Calculated properties

SiGe oxide etching by acid hydrolysis with H3O⁺(aq) (cluster Ge(OH)3-OSiH3, Ge-O bond broken) (no explicit water beyond the model, etchant concentration 1 mol·L⁻¹, associative mechanism) was studied in r2SCAN-D4/SMD//B3LYP-D4 (remark: this method missed its lab check; the vibrations don't confirm a saddle; with so few waters the separated reactants lie too high, so the etchant seems too reactive), where its ΔG(isolated reactants → transition state 2) for cleavage of the Ge–O bond at 25 °C equals 44.6 kJ/mol.

the GeF3-OSi(OH)3 + OH⁻ reaction in water (Ge–O bond breaking, Ge silicate cluster model) (associative attack at 1 molar etchant, with 3 more water molecules included explicitly) was studied in r2SCAN-D4/SMD//B3LYP-D4 (remark: this method missed its lab check; in ωB97M-V/SMD it lies below a neighboring minimum, so is no barrier from that side), where its G(TS2, 2 H transfers) − G(separated reactants) at 25 °C equals -84.4 kJ/mol, its free energy of TS4 (2 hydrogen transfers) relative to the isolated reactants at 25 °C equals -113.1 kJ/mol and its ΔG‡ of TS5 measured from the separated reactants (H-transfer step, 25 °C) equals -116.4 kJ/mol.

the aqueous oxidation of the Si-H bond of an edge Si(OH)-H group on an H-capped ten-atom silicon cage modelling the Si(100) face, by H2O2 with HCl (3 additional explicit water molecules, 1 M preassociated etchant, stepwise oxidation) was studied in r2SCAN-D4/SMD//B3LYP-D4 (remark: this method missed its lab check; in ωB97M-V/SMD it lies below a neighboring minimum, so is no barrier from that side), where its Gibbs free energy of the second transition state (H transfer) relative to the separated reactants at 25 °C equals 44.5 kJ/mol.

Zr-O bond breaking by H3PO4(aq) in ZrO2 modeled as a Zr(OH)3-OZr(OH)3 cluster (explicit solvation by 4 further H2O, 1 mol dm⁻³ etchant, mechanism in which the metal first coordinates the new ligand) was studied in r2SCAN-D4/SMD//B3LYP-D4 (remark: this method missed its lab check; in ωB97M-V/SMD it lies below a neighboring minimum, so is no barrier from that side; includes the metal's uptake of water; the metal may hold too few waters; forms with a further bridge, which can be much lower, were left out), where its Gibbs free energy of the second transition state (H transfer) relative to the separated reactants at 25 °C equals -109.8 kJ/mol.

cleavage of Ge-O in Ge(OH)F2-OSiH3 by aqueous H2O2, keeping the H2O2 O-O bond, cluster model of the SiGe oxide (associative attack at 1 molar etchant, with 3 more water molecules included explicitly) was studied in r2SCAN-D4/SMD//B3LYP-D4 (remark: this method missed its lab check; in ωB97M-V/SMD it lies below a neighboring minimum, so is no barrier from that side), where its Gibbs free energy of the second transition state (H transfer) relative to the separated reactants at 25 °C equals -6.8 kJ/mol.

the reaction of F⁻ with the SiH2(SiH2)5 ring in water breaking its SiH2-SiH2 Si-Si bond (cluster model of amorphous Si) (associative attack at 1 molar etchant, with 3 more water molecules included explicitly) was studied in PBE0-D3(BJ)/SMD//B3LYP-D4 (remark: this method missed its lab check; no saddle was found, so a constrained structure stands in for it), where its free energy of the second transition state (Si–Si bond breaking) with respect to the isolated reactants at 25 °C equals 101.2 kJ/mol and its free-energy change at 25 °C on going from the isolated reactants to the third transition state (formation of the Si-O bond) equals 97.6 kJ/mol.

Si-O bond breaking by HF(aq) in SiO2 modeled as a Si(OH)F2-OSiH3 cluster (associative attack at 1 molar etchant, with 6 more water molecules included explicitly) was studied in ωB97M-V/SMD//B3LYP-D4 (remark: this method missed its lab check; in ωB97M-V/SMD it lies below a neighboring minimum, so is no barrier from that side), where its Gibbs free energy of the second transition state (H transfer) relative to the separated reactants at 25 °C equals 27.0 kJ/mol.

Within ωB97M-V/C-PCM//B3LYP-D4, the aqueous oxidation of the Si-Si bond of SiF3-SiH2SiH3 (a cluster model of silicon) by H2O2 (3 further explicit waters, etchant at 1 mol/L, multistep oxidation) (remark: this method missed its lab check; in ωB97M-V/SMD it lies below a neighboring minimum, so is no barrier from that side) is found to have a Gibbs free energy of the second transition state (H transfer) relative to the separated reactants at 25 °C of 31.7 kJ/mol.

Within r2SCAN-D4/SMD//B3LYP-D4, the Si-Si bond-cleavage reaction of SiH2(NH2)-SiH3 with HF in aqueous medium (Si-rich silicon nitride cluster model) (associative attack at 1 molar etchant, with 3 more water molecules included explicitly) (remark: this method missed its lab check; in ωB97M-V/SMD it lies below a neighboring minimum, so is no barrier from that side; a structure keeps a stray imaginary mode) is found to have a G_rel(TS2) at 25 °C (Si–O bond making, isolated reactants = 0) of 4.1 kJ/mol.

the aqueous cleavage of the B-O bond of B(OH)F-OSi(OH)3 (a cluster model of borosilicate glass) by H2F3⁻ (3 further explicit waters, etchant at 1 mol/L, associative path) was studied in ωB97M-V/C-PCM//B3LYP-D4 (remark: this method missed its lab check; no saddle was found, so a constrained structure stands in for it), where its G(TS2) − ΣG(isolated reactants) for B–O bond breaking with 2 H transfers at 25 °C equals 22.4 kJ/mol.

Within r2SCAN-D4/SMD//B3LYP-D4, the aqueous oxidation of the Si-Si bond of Si(OH)3-SiH2PH2 (a cluster model of phosphorus-doped silicon) by H2O2 (stepwise oxidation mechanism, 3 additional explicit waters, etchant concentration 1 mol/L) (remark: this method missed its lab check; in ωB97M-V/SMD it lies below a neighboring minimum, so is no barrier from that side) is found to have a Gibbs free energy of the second transition state (H transfer) relative to the separated reactants at 25 °C of 48.6 kJ/mol.

the aqueous cleavage of the Ge-O bond of Ge(GeH3)3-OGeH3 (a cluster model of germanium's native oxide) by HF with H3O⁺ (associative reaction path, 1 M etchant as a preformed complex, 3 added explicit waters) was studied in PBE0-D3(BJ)/SMD//B3LYP-D4 (remark: this method missed its lab check; no saddle was found, so a constrained structure stands in for it), where its ΔG(isolated reactants → transition state 2) for cleavage of the Ge–O bond at 25 °C equals 10.8 kJ/mol.

Within ωB97M-V/C-PCM//B3LYP-D4, the aqueous oxidation of the Ge-Ge bond of Ge(OH)F2-GeH3 (a cluster model of germanium) by HO2⁻ (3 further explicit waters, etchant at 1 mol/L, multistep oxidation) (remark: this method missed its lab check; probably too high, as this functional overestimates saddles with a long O-O bond) is found to have a Gibbs energy of the second transition state relative to the separated reactants (Ge-O forms and O-O breaks, 25 °C) of 20.9 kJ/mol.

Within ωB97M-V/C-PCM//B3LYP-D4, aqueous Ge–Ge hydrolysis of the germanium model cluster GeH2(GeH3)–GeH3 (+2 explicit H2O, pure H2O, direct, no adduct) (remark: this method missed its lab check; in ωB97M-V/SMD it lies below a neighboring minimum, so is no barrier from that side) is found to have a G(TS2, 2 H transfers) − G(separated reactants) at 25 °C of 178.9 kJ/mol.

Ga–N bond oxidation in GaCl2(H2O)-NH2 (GaN cluster model) by aqueous Br2 (stepwise oxidation mechanism, 3 additional explicit waters, etchant concentration 1 mol/L) was studied in ωB97M-V/SMD//B3LYP-D4 (remark: this method missed its lab check; the vibrations don't confirm a saddle; includes the metal's uptake of water; the metal may hold too few waters), where its free energy of the second transition state (Br–Br bond breaking) with respect to the isolated reactants at 25 °C equals 56.4 kJ/mol and its fourth transition-state free energy with respect to infinitely separated reactants (gallium–nitrogen bond cleavage, 25 °C) equals 40.3 kJ/mol.

Si–O scission in Si(OH)F2-OH(aq) by F⁻(aq) (associative attack at 1 molar etchant, with 3 more water molecules included explicitly) was studied in ωB97M-V/SMD//B3LYP-D4 (remark: this method missed its lab check; in ωB97M-V/SMD it lies below a neighboring minimum, so is no barrier from that side), where its G(TS2, 2 H transfers) − G(separated reactants) at 25 °C equals 63.8 kJ/mol and its ΔG‡ for Si-O cleavage with H transfer via TS3 measured from the separated reactants at 25 °C equals 64.4 kJ/mol.

silicon–silicon bond cleavage of SiH3–SiH3 by F⁻ in water, modelling silicon (associative attack at 1 molar etchant, with 4 more water molecules included explicitly) was studied in r2SCAN-D4/SMD//B3LYP-D4 (remark: this method missed its lab check; no saddle was found, so a constrained structure stands in for it), where its free energy of the second transition state (Si–Si bond breaking) with respect to the isolated reactants at 25 °C equals 87.3 kJ/mol and its free-energy change at 25 °C on going from the isolated reactants to the third transition state (formation of the Si-O bond) equals 89.7 kJ/mol.

the cleavage of the Si–O bond by aqueous HF2⁻ in the Si(OSiH3)(OH)2-OSiH3 cluster model of SiO2 (associative attack at 1 molar etchant, with 6 more water molecules included explicitly) was studied in ωB97M-V/C-PCM//B3LYP-D4 (remark: this method missed its lab check; in ωB97M-V/SMD it lies below a neighboring minimum, so is no barrier from that side), where its Gibbs free energy of the second transition state (H transfer) relative to the separated reactants at 25 °C equals 33.3 kJ/mol.

the cleavage of the Si–O bond by aqueous H2F3⁻ in the Si(OSiH3)(OH)F-OSiH3 cluster model of SiO2 (associative attack at 1 molar etchant, with 3 more water molecules included explicitly) was studied in LC-ωPBE-D3(BJ)/SMD//B3LYP-D4 (remark: this method missed its lab check; in ωB97M-V/SMD it lies below a neighboring minimum, so is no barrier from that side), where its Gibbs free energy of the second transition state (H transfer) relative to the separated reactants at 25 °C equals 38.6 kJ/mol.

Within LC-ωPBE-D3(BJ)/SMD//B3LYP-D4, the aqueous cleavage of the Ge-H bond of GeH2(GeH3)-H (a cluster model of germanium) by OH⁻ with N(CH3)4⁺ (3 further explicit waters, etchant at 1 mol/L, its parts already together, direct path with no adduct) (remark: this method missed its lab check; in ωB97M-V/SMD it lies below a neighboring minimum, so is no barrier from that side) is found to have a Gibbs free energy of the second transition state (H transfer) relative to the separated reactants at 25 °C of 113.2 kJ/mol.

Within PBE0-D3(BJ)/SMD//B3LYP-D4, the aqueous cleavage of the Si-O bond of Si(CH3)(OH)2-OSiH3 (a cluster model of a low-k organosilicate) by HF (4 further explicit waters, etchant at 1 mol/L, associative path) (remark: this method missed its lab check; in ωB97M-V/SMD it lies below a neighboring minimum, so is no barrier from that side) is found to have a Gibbs free energy of the second transition state (H transfer) relative to the separated reactants at 25 °C of 54.3 kJ/mol and a free energy at 25 °C of the third activated complex (cleavage of the Si-O bond) with the separated reactants taken as zero of 54.9 kJ/mol.

the aqueous cleavage of the B-O bond of B(OH)2-OSi(OH)3 (a cluster model of borosilicate glass) by OH⁻ (2 further explicit waters, etchant at 1 mol/L, associative path) was studied in PBE0-D3(BJ)/SMD//B3LYP-D4 (remark: this method missed its lab check; in ωB97M-V/SMD it lies below a neighboring minimum, so is no barrier from that side), where its G(TS2, 2 H transfers) − G(separated reactants) at 25 °C equals -1.4 kJ/mol.

Within ωB97M-V/SMD//B3LYP-D4, peracetic acid oxidation of the Ge-H bond of the germanium model cluster Ge(GeH3)2F-H in water (stepwise oxidation mechanism, 3 additional explicit waters, etchant concentration 1 mol/L) (remark: this method missed its lab check; probably too high, as this functional overestimates saddles with a long O-O bond) is found to have a Gibbs energy of the second transition state relative to the separated reactants (Ge-O forms, H-O forms, Ge-H breaks and O-O breaks, 25 °C) of 124.8 kJ/mol.

Within ωB97M-V/SMD//B3LYP-D4, Ta-O bond breaking by HF(aq) in Ta2O5 modeled as a TaO(OH)2-OTaO(OH)2 cluster (explicit solvation by 2 further H2O, 1 mol dm⁻³ etchant, mechanism in which the metal first coordinates the new ligand) (remark: this method missed its lab check; the vibrations don't confirm a saddle; includes the metal's uptake of water; the metal may hold too few waters; forms with a further bridge, which can be much lower, were left out) is found to have a ΔG(isolated reactants → transition state 2) for cleavage of the Ta–O bond at 25 °C of -32.1 kJ/mol.

the aqueous cleavage of the Si-Ge bond of SiH2-Ge on an edge of a ten-atom cage cut from silicon and capped with H, as on a (100) face, with Si elsewhere (a cluster model of SiGe) by HF2⁻ (associative attack at 1 molar etchant, with 3 more water molecules included explicitly) was studied in r2SCAN-D4/SMD//B3LYP-D4 (remark: this method missed its lab check; no saddle was found, so a constrained structure stands in for it), where its ΔG(isolated reactants → transition state 2) for cleavage of the Si–Ge bond at 25 °C equals 74.5 kJ/mol.

Within ωB97M-V/C-PCM//B3LYP-D4, the aqueous oxidation of the Ge-Si bond of GeH3-SiH3 (a cluster model of SiGe) by H2O2 with F⁻ (3 further explicit waters, etchant at 1 mol/L, its parts already together, multistep oxidation) (remark: this method missed its lab check; no saddle was found, so a constrained structure stands in for it) is found to have a ΔG(isolated reactants → transition state 2) for cleavage of the Ge–Si bond at 25 °C of 54.7 kJ/mol.

Within LC-ωPBE-D3(BJ)/SMD//B3LYP-D4, the aqueous cleavage of the Si-H bond of Si(SiH3)F2-H (a cluster model of silicon) by OH⁻ with N(CH3)4⁺ (3 further explicit waters, etchant at 1 mol/L, its parts already together, associative path) (remark: this method missed its lab check; no saddle was found, so a constrained structure stands in for it; in ωB97M-V/SMD it lies below a neighboring minimum, so is no barrier from that side) is found to have a ΔG(isolated reactants → transition state 2) for cleavage of the Si–H bond at 25 °C of 6.8 kJ/mol.

the aqueous cleavage of the Si-Cl bond of Si(SiH3)3-Cl (a cluster model of silicon after a halogen's etch) by HF (3 further explicit waters, etchant at 1 mol/L, associative path) was studied in ωB97M-V/SMD//B3LYP-D4 (remark: this method missed its lab check; no saddle was found, so a constrained structure stands in for it), where its ΔG(isolated reactants → transition state 2) for cleavage of the Si–Cl bond at 25 °C equals 10.5 kJ/mol.

Within ωB97M-V/SMD//B3LYP-D4, the aqueous cleavage of the Si-C bond of SiF3-CH3 (a cluster model of a low-k organosilicate) by F⁻ (6 further explicit waters, etchant at 1 mol/L, associative path) (remark: this method missed its lab check; in ωB97M-V/SMD it lies below a neighboring minimum, so is no barrier from that side; the vibrations don't confirm a saddle) is found to have a G_rel(TS2) at 25 °C (Si–O bond making, isolated reactants = 0) of 4.1 kJ/mol.

Ge–Si bond oxidation in Ge(OH)F2-SiH3 (SiGe cluster model) by aqueous H2O2 (stepwise oxidation mechanism, 3 additional explicit waters, etchant concentration 1 mol/L) was studied in PBE0-D3(BJ)/SMD//B3LYP-D4 (remark: this method missed its lab check; in ωB97M-V/SMD it lies below a neighboring minimum, so is no barrier from that side), where its Gibbs free energy of the second transition state (H transfer) relative to the separated reactants at 25 °C equals -24.0 kJ/mol.

the aqueous cleavage of the Si-O bond of Si(SiH3)3-OH (a cluster model of silicon) by F⁻ (associative attack at 1 molar etchant, with 3 more water molecules included explicitly) was studied in ωB97M-V/SMD//B3LYP-D4 (remark: this method missed its lab check; in ωB97M-V/SMD it lies below a neighboring minimum, so is no barrier from that side), where its G(TS2) − ΣG(isolated reactants) for Si–O bond breaking with 2 H transfers at 25 °C equals 80.4 kJ/mol.

Within LC-ωPBE-D3(BJ)/SMD//B3LYP-D4, the reaction of SiH3-Br with F⁻ in water that breaks the Si–Br bond (associative attack at 1 molar etchant, with 3 more water molecules included explicitly) (remark: this method missed its lab check; no saddle was found, so a constrained structure stands in for it) is found to have a ΔG(isolated reactants → transition state 2) for cleavage of the Si–Br bond at 25 °C of -24.5 kJ/mol.